First-principles data

SOGGA run on Ru2CoNi3Al6 (space group P3m1), neutral Ni vacancy (site 1 of 3), 36-atom cell, from the pure elements (remark: doubtful: it includes the strain energy of another functional's geometry) finished: E_form = 1.02 eV
hybrid DFT (HSE06) run on MgBeSe2 (space group Cm), neutral Se vacancy (V_Se) (next to 2 Be), 48-atom cell, from the pure elements finished: E_form = 4.27 eV
DFT (LDA) run on Mg5Ag6Al (space group C2/m), neutral Mg antisite on the Ag site (Mg_Ag) (next to 6 Ag, 2 Al and 6 Mg), 24-atom cell, from the pure elements (remark: doubtful: it includes the strain energy of another functional's geometry) finished: E_form = 0.40 eV
hybrid DFT (HSE06) run on Zr4N5 (space group C2/m), neutral N vacancy (V_N) (6-fold site), 27-atom cell, N-rich (remark: doubtful: it includes the strain energy of another functional's geometry) finished: E_form = 3.87 eV
PET-OMat-S (machine-learned potential) run on W3MoSe2Te6 (space group P3m1), neutral Se vacancy (V_Se) (site 1 of 2), 36-atom cell, from the pure elements (remark: doubtful: it includes the strain energy of another functional's geometry) finished: E_form = 3.41 eV
mBEEF run on TiTa2Mo3 (space group P4/mmm), neutral Ti vacancy (V_Ti), 24-atom cell, from the pure elements (remark: doubtful: it includes the strain energy of another functional's geometry) finished: E_form = 4.39 eV
r²SCAN+SOC run on Pd6Au2Ag (space group C2/m), neutral Au vacancy (V_Au), 36-atom cell, from the pure elements (remark: doubtful: it includes the strain energy of another functional's geometry) finished: E_form = 1.64 eV
DFT-PBEsol run on YIn3N4 (space group Pm-3m), neutral Y vacancy, 32-atom cell, from the pure elements finished: E_form = 9.59 eV
r²SCAN+SOC run on Pt9Sn2Sb (space group P4/mmm), neutral N interstitial, 24-atom cell, from the pure elements (remark: doubtful: it includes the strain energy of another functional's geometry) finished: E_form = 4.04 eV
MACE-MPA-0 (machine-learned potential) run on TiSi5C6 (space group R3), neutral C vacancy (V_C) (site 1 of 4), 48-atom cell, from the pure elements finished: E_form = 1.26 eV
DFT-PBEsol run on In5GaS8 (space group I-4), neutral S vacancy (V_S) (next to 4 In), 28-atom cell, from the pure elements finished: E_form = 1.20 eV
hybrid DFT (HSE06) run on Sn3Ge7Si2 (space group C2), neutral Ge-on-Si antisite, 36-atom cell, from the pure elements (remark: doubtful: it includes the strain energy of another functional's geometry) finished: E_form = -0.11 eV
DFT (LDA) run on Ga5AlN6 (space group C222), neutral N vacancy (V_N) (next to 1 Al and 3 Ga), 24-atom cell, from the pure elements (remark: doubtful: it includes the strain energy of another functional's geometry) finished: E_form = 4.59 eV
PET-OMAD-S (machine-learned potential) run on Zr3TiMoC5 (space group Cm), neutral Mo antisite on the Zr site (Mo_Zr) (site 1 of 3), 30-atom cell, from the pure elements finished: E_form = 1.86 eV
DFT-PBEsol run on Mg5Zn4Al4 (space group P-1), neutral Mg vacancy (4-fold site), 26-atom cell, from the pure elements finished: E_form = 1.03 eV
optPBE-vdW run on ZrTi3O8 (space group P-4m2), neutral Ti vacancy (V_Ti) (site 2 of 2), 48-atom cell, from the pure elements (remark: doubtful: it includes the strain energy of another functional's geometry) finished: E_form = 15.35 eV
DFT (r2SCAN) run on Sr2RuGa (space group R3m), neutral Ga-on-Ru antisite, 28-atom cell, from the pure elements finished: E_form = -0.79 eV
hybrid DFT (HSE06) run on ScHf2Zr4Ti (space group P4/mmm), neutral Sc-on-Hf antisite (next to 4 Ti and 8 Zr), 32-atom cell, from the pure elements (remark: doubtful: it includes the strain energy of another functional's geometry) finished: E_form = -0.03 eV
DFT-PBEsol run on HfNbO4 (space group P-42_1m), neutral O vacancy (V_O) (next to 2 Hf and 1 Nb), 24-atom cell, from the pure elements finished: E_form = 6.10 eV
DFT-PBEsol run on CaPt3B (space group P-31m), neutral Ca self-interstitial (Ca_i), 30-atom cell, from the pure elements finished: E_form = 4.31 eV
r²SCAN+rVV10 run on Mg6TiO8 (space group Fm-3m), neutral O vacancy (V_O) (6-fold site), 30-atom cell, from the pure elements finished: E_form = 7.47 eV
DFT (LDA) run on CaMo6Te6 (space group P-6), neutral Te vacancy (site 1 of 2), 26-atom cell, from the pure elements (remark: doubtful: it includes the strain energy of another functional's geometry) finished: E_form = 2.65 eV
r²SCAN+D3(BJ) run on NaAuS (space group P6_3/mmc), neutral S vacancy (V_S), 24-atom cell, from the pure elements (remark: doubtful: it includes the strain energy of another functional's geometry) finished: E_form = 1.96 eV
r²SCAN+rVV10 run on LaPdNiSb2 (space group P4/nmm), neutral Ni vacancy (V_Ni), 30-atom cell, from the pure elements finished: E_form = 0.68 eV